Simulation summary

- B4 Cl5 La4 (C2/m), r2SCAN-relaxed structure, b < c < a: r²SCAN+SOC resistivity scaling figure of merit ρλ (constant-λ approximation, from orientation-averaged σ) 99.8 ×10⁻¹⁶ Ω m²
- an isolated pair of neutral Rb and Sb atoms, lowest electronic state found, classical scattering by the repulsive part of the potential, by centre-of-mass energy: scalar-relativistic MP2 (remark: not checked against measurements) transport cross section at 100 eV 5.47 Å², transport cross section at 300 eV 3.34 Å², transport cross section at 1000 eV 1.84 Å², transport cross section at 3000 eV 0.963 Å²